Computed values

Task: estimate the DFT (r2SCAN) result for LiVSi2O6 pyroxene.
Answer: calculated band gap E_g 0.77 eV

Q: What does DFT (r2SCAN) give for a (001) slab of tetragonal chromium arsenide (Cr2As) [P4/nmm] (6.2 Å thick film)?
A: The calculated band gap E_g is 0.00 eV.

Task: estimate the hybrid DFT (HSE06) result for a (100) slab of orthorhombic V4WRu intermetallic [Cmmm] (6.3 Å thick film).
Answer: calculated band gap E_g 0.00 eV

Task: estimate the DFT (r2SCAN) result for a (001) slab of monoclinic CrPd3Au intermetallic [C2/c] (4.5 Å thick film) (remark: not the ground state).
Answer: calculated band gap E_g 0.00 eV